1. BaLa₂Se₃ (P-3m1, trigonal): OFR2 density of states within about 0.2 eV of the Fermi level 0.456 states/eV per atom
2. ordered Mg₀.₅Cd₀.₅S₀.₅Se₀.₅ (P3m1, trigonal), at 8 GPa: DFT-HSE06 computed band gap 2.71 eV